| Crystal | Symmetry | Theory | net magnetization [Bohr magnetons per atom] |
|---|---|---|---|
| La2AlO3N | No. 107 | r²SCAN+D4 | 0.00 |